compound; system; functional; remark; ε(0/-1) − E_VBM at -2% (001) biaxial strain, lowest-energy orientation [eV]
cuprite (Cu2O); substitutional Zn on the Cu site paired with H at an interstitial site, lowest-energy configuration for each charge state; HSE; "the supercell may bias an open shell's anisotropy; it may have changed its form; a charge isn't stable at this strain; not checked against measurements"; 2.092